formula; system; method; remark; result
α-cristobalite SiO2(101) with 4.9 single silanols per nm²; reaction O-H* + BEt3 → O-BEt2* + C2H6 (first ligand exchange), 1.63 nm² cell; transition-state theory on rev-vdW-DF2//r²SCAN+rVV10; r2SCAN+rVV10 missed its lab check on barriers; "log10 of the rate constant (s⁻¹) for reaction from the adsorbed state at 100 °C 0.9; log10 of the rate constant (s⁻¹) for reaction from the adsorbed state at 200 °C 3.2; log10 of the rate constant (s⁻¹) for reaction from the adsorbed state at 300 °C 4.7; log10 of the rate constant (s⁻¹) for reaction from the adsorbed state at 400 °C 5.8"
β-Si3N4(10-10) with 4.5 NH2 and 4.5 NH per nm²; "etch step (*N)2SiF2 + HCl(g) → (*N)SiClF2 + *NH (HCl breaking the Si-N back bond; once the site has reacted with 1 HF), 1.32 nm² cell"; transition-state theory on HSE06-D3(BJ)//r²SCAN+rVV10 with a ωB97M-V cluster correction; "r2SCAN+rVV10 missed its lab check on barriers; a higher saddle may lie on the way; a proton is already shared or passed in the adsorbed state; the saddle covers only a later part of the step"; "log10 of the rate constant in s⁻¹ for reaction from the adsorbed state at 25 °C -28.1; log10 of the rate constant in s⁻¹ for reaction from the adsorbed state at 250 °C -10.7; log10 of the rate constant in s⁻¹ for reaction from the adsorbed state at 600 °C -1.5"